Calculated properties

r²SCAN gives TiCr [P6$_3$/mmc] a density of states within about 0.4 eV of the Fermi level of 1.277 states/eV per atom. r²SCAN predicts that a neutral Ca vacancy in Ca$_2$ScAg$_3$ [P4/mmm] (24-atom supercell) has a density of states within about 0.4 eV of the Fermi level of 0.684 states/eV per atom.